First-principles data

Compound; Symmetry; Functional; Shear elastic modulus [GPa]; Young's modulus (Y) [GPa]
TlFeMo2O8; P-3; r²SCAN+U+rVV10; 21; 47